Within r²SCAN+rVV10 with HSE06 band edges, P63/mmc InSe(0001) on P63/mmc BaAgP(0001) is found to have a valence band step from the substrate to the film of -1.65 eV and a conduction band step from the substrate to the film of -1.26 eV.

a Mo$_x$W$_{1-x}$Se$_2$ (x = 0.25)/PtTeSe heterobilayer was studied in r²SCAN+rVV10 with HSE06 band edges (remark: this method failed a lab check: barrier for holes), where its valence band step from the top layer to the bottom layer equals -0.258 eV.